We ran PBEsol+SOC on FeNi4Cu2 in C2/m and found that its total magnetic moment per atom is 0.66 μB per atom. We ran mTASK on Ni4Ag5 in I4/mmm, tetragonal and found that its total magnetic moment per atom is 0.28 μB per atom. When SmSc2O4Cl in P4/mmm, tetragonal is calculated with SOGGA, the electronic density of states near the Fermi level (within about 0.2 eV) is 0.582 states/eV per atom, the spin polarization near the Fermi level is 100 % and the largest local magnetic moment (spin contribution) is 4.961 μB. We ran HSE06 on Sn4Si3Ge in P3m1 and found that its average volume per atom is 27.3 Å³ per atom. When Mg3RuAu2 in P4/mmm, tetragonal is calculated with PBEsol+DMFT, the largest long-lived d-shell local moment in the paramagnetic state is 0.165 μB, the max. d-shell μ_inst is 1.308 μB and the m*/m_band is 1.186. We ran r²SCAN-L on Sr2CoSbO6 in I4/m, tetragonal (remark: not the ground state) and found that its largest local magnetic moment (spin contribution) is 2.921 μB. We ran HSE06 on Ti4CoCu8Al3 in P4/mmm, tetragonal (at a pressure of 16 GPa) (remark: doubtful: the cell isn't fully relaxed) and found that its electronic density of states near the Fermi level (within about 0.4 eV) is 0.380 states/eV per atom, its spin polarization near the Fermi level is 6.44 % and its largest local magnetic moment (spin contribution) is 2.214 μB. When LiCoN in Pmn2_1, orthorhombic is calculated with LDA (VWN), the electronic density of states near the Fermi level (within about 0.2 eV) is 0.500 states/eV per atom. We ran r2SCAN on AlB2 in P6/mmm, hexagonal and found that its average volume per atom is 8.4 Å³ per atom. We ran r²SCANh on MgC2 in P42/mnm (+1.5% biaxial strain in the (100) plane) and found that its theoretical smallest valence-to-conduction band gap at the same k-point is 3.927 eV. When Zn2In3MnS8 in R-3m, rhombohedral is calculated with r2SCAN, the electronic density of states near the Fermi level (within about 0.4 eV) is 0.143 states/eV per atom, the spin polarization near the Fermi level is 99.31 % and the largest local magnetic moment (spin contribution) is 3.976 μB. We ran HSE06 on Li4Sc3InTe8 in C2/m, monoclinic and found that its electron effective mass is 0.23 m_e. We ran SevenNet-l3i5 (machine-learned potential) on La2MnIr4As3 in P-4m2 (remark: not the ground state; without LO-TO splitting) and found that its top zone-centre optical mode is 259 cm-1. We ran MACE-MPA-0 (machine-learned potential) on ZrCo5 in F-43m and found that its G_Hill is 66.62 GPa, its Hill Young's modulus EH is 178.3 GPa, its C11 is 262.7 GPa, its C12 is 144.3 GPa, its C44 is 72.11 GPa and its VRH Poisson's ratio is 0.338. We ran r2SCAN on SbInO3 in Pnma, orthorhombic and found that its hole effective mass (harmonic mean over directions) is 1.978 m_e, its G_Hill is 58.61 GPa, its Hill Young's modulus EH is 151.8 GPa, its VRH Poisson's ratio is 0.295 and its longitudinal sound velocity vl (polycrystalline) is 5.363 km s⁻¹. When α-Li3N (-1% equibiaxial strain in (0001)) is calculated with GW (G0W0@PBE), the theoretical smallest valence-to-conduction band gap at the same k-point is 2.003 eV. When LuAuP2 in P4/nmm, tetragonal is calculated with r2SCAN, the E_form is -0.70 eV/atom. We ran EV93 on C4H6As10 in P2_1/c, monoclinic and found that its theoretical smallest valence-to-conduction band gap at the same k-point is 0.463 eV. When CsAuS in Cmcm, orthorhombic is calculated with HSE06, the lattice parameter a is 7.098 Å, the length of lattice vector b is 8.589 Å, the unit cell dimension c is 6.954 Å, the mass per unit volume is 5.670 g/cm3 and the mean nearest-neighbour (NN) spacing is 2.735 Å. When La4Ni4Ge2AsP in Imm2, orthorhombic (under uniaxial strain of +1.6% in the [010] direction) is calculated with PET-MAD-S 1.6 (machine-learned potential), the average volume per atom is 20.5 Å³ per atom. When Ta3In2Te6 in R32, rhombohedral is calculated with PET-MAD-S 1.6 (machine-learned potential), the E_form is -0.37 eV/atom. When Ti5Mo4 in P-3m1, trigonal (-2.4% equibiaxial strain in (10-10)) is calculated with HSE03, the electronic density of states near the Fermi level (within about 0.2 eV) is 0.857 states/eV per atom, the ΔE vs. the undeformed cell is 15.95 meV atom⁻¹ and the mean in-plane stress σ∥ (positive = tensile) is -6.494 GPa. We ran WC on NbLi7 in Fm-3m, cubic (remark: doubtful: a missing or small moment may come from starting with too little spin, or none) and found that its electronic density of states near the Fermi level (within about 0.2 eV) is 1.590 states/eV per atom. We ran r2SCAN on CaRhCoP2 in I-4m2, tetragonal (at a pressure of 8 GPa) and found that its average volume per atom is 14.2 Å³ per atom.